DFT results

Pd2TiTe2 (I-42d); r2SCAN+rVV10; static dielectric constant: 20.8
Pa2V3Os (R-3m); r2SCAN meta-GGA; density: 12.84 g/cm³; energy above competing phases: 140 meV/atom; cohesive energy: 5.95 eV/atom; states at Fermi level: 1.65 per eV per atom
LaCo2Al9 (P6/mmm); r2SCAN meta-GGA; density: 4.06 g/cm³; energy above competing phases: -13 meV/atom; cohesive energy: 4.23 eV/atom; states at Fermi level: 0.30 per eV per atom
CsBrO3 (R3m); HSE06 hybrid DFT; static dielectric constant: 6.3
Ba2ReO5(CN) (P4mm); r2SCAN+rVV10; density: 5.58 g/cm³; energy above competing phases: 283 meV/atom; cohesive energy: 5.84 eV/atom
Nb2O5 (Pbam); r2SCAN meta-GGA; formation energy: -2.85 eV/atom; vs lab value: Nb2O5 (phase not stated): formation enthalpy -1901 kJ/mol (298 K)
Tl2I3Br (I4mm); r2SCAN meta-GGA; electronic permittivity: 6.16
thortveitite-type scandium digermanate; r2SCAN meta-GGA; mean electron effective mass: 2.59 m_e